In experiments on CeO2 (Fm-3m), the mean surface energy is 0.86 J/m² (surface enthalpy, hydrated surface, averaged over facets, calorimetry on nanoparticles). Calculations on a (110) slab of cubic CeO₂ (9.5 Å film) with PBEsol yield a surface energy of 1.17 J/m².
With r²SCAN, we obtain for a (100) slab of strontium copper arsenide SrCu₂As₂ [P4/nmm] (6.4 Å film) a surface energy of 0.77 J/m².
With r²SCAN, we obtain for a (010) slab of RbGeF₂Cl [P2₁/m] (15.0 Å film) a surface energy of 0.16 J/m².
With AM05, we obtain for a (100) slab of MnPd₁₀ intermetallic [C2/m] (13.4 Å film) (remark: doubtful: it includes the strain energy of another functional's geometry) a surface energy of 1.98 J/m².
With HSE12+SOC, we obtain for a (110) slab of ordered In₀.₅Ga₀.₅As₀.₅Sb₀.₅ [P222₁] (4.3 Å film) (remark: doubtful: it includes the strain energy of another functional's geometry) a surface energy of 0.38 J/m².
With SG4, we obtain for a (010) slab of Ca₂SiO₄ [C2/c] (11.0 Å film) (remark: doubtful: it includes the strain energy of another functional's geometry) a surface energy of 0.59 J/m².
With r2SCAN+SOC, we obtain for a (110) slab of MgZr₂Pt intermetallic [P4mm] (4.7 Å film) (remark: doubtful: it includes the strain energy of another functional's geometry) a surface energy of 1.46 J/m².
Calculations on a (110) slab of CaPtPdIn intermetallic [F4̄3m] (4.7 Å film) with MACE-MPA-0 (machine-learned potential) yield a surface energy of 0.58 J/m².
Calculations on the (001) surface of Pt4AuSn [P21/m] (20.8 Å film) with rMS-RPBEl (remark: doubtful: it includes the strain energy of another functional's geometry) yield a surface energy of 1.07 J/m².
With vdW-DF3-opt1, we obtain for a (001) slab of SrPtIn intermetallic [P2₁3] (7.0 Å film) (remark: doubtful: it includes the strain energy of another functional's geometry) a surface energy of 0.84 J/m².
With r²SCAN, we obtain for the (010) surface of Sr2CeO4 [Pbam] (5.1 Å film) a surface energy of 1.00 J/m².
With mBEEF, we obtain for a (110) slab of Au₃In₂Bi₂ intermetallic [C2/m] (4.1 Å film) (remark: doubtful: it includes the strain energy of another functional's geometry) a surface energy of 0.49 J/m².
Calculations on a (110) slab of Mg₂ZrRh intermetallic [P4mm] (9.2 Å film) with r²SCAN yield a surface energy of 1.25 J/m².
With PBEsol, we obtain for a (101) slab of barium rhodium boride BaRh₂B₂ [I4/mmm] (11.0 Å film) a surface energy of 1.62 J/m².
Calculations on the (100) surface of BaAu4As2 [C2/m] (4.0 Å film) with r²SCAN yield a surface energy of 0.65 J/m².
With vdW-DF-cx, we obtain for a (001) slab of Y₄CTe₂ [C2/m] (14.6 Å film) (remark: doubtful: it includes the strain energy of another functional's geometry) a surface energy of 0.73 J/m².
Calculations on a (001) slab of niobium platinum silicide NbPtSi [Pnma] (14.7 Å film) with r2SCAN+rVV10 (remark: doubtful: it includes the strain energy of another functional's geometry) yield a surface energy of 2.63 J/m².
With optPBE-vdW, we obtain for a (100) slab of Au₂Cu intermetallic [Pnma] (8.3 Å film) (remark: doubtful: it includes the strain energy of another functional's geometry) a surface energy of 1.11 J/m².
With HISS, we obtain for a (100) slab of ScIrGa intermetallic [Pnma] (6.3 Å film) (remark: doubtful: it includes the strain energy of another functional's geometry) a surface energy of 1.67 J/m².
Calculations on a (100) slab of rhodium cobalt antimonide Rh₂CoSb [I4/mmm] (7.9 Å film) with HSE06 (remark: doubtful: it includes the strain energy of another functional's geometry) yield a surface energy of 1.70 J/m².
Calculations on the (110) surface of FeCo4Pt5 [Pmmm] (6.5 Å film) with PBEsol yield a surface energy of 2.06 J/m².
With SevenNet-l3i5 (machine-learned potential), we obtain for the (11-20) surface of PtPd2Ge4 [R-3m] (9.8 Å film) a surface energy of 0.66 J/m².
With r2SCAN+SOC, we obtain for the (110) surface of PtAgCu2 [P4/mmm] (7.9 Å film) (remark: doubtful: it includes the strain energy of another functional's geometry) a surface energy of 1.62 J/m².
With PBEsol, we obtain for a (112̄0) slab of copper zinc arsenide CuZnAs [P6₃mc] (8.2 Å film) a surface energy of 0.81 J/m².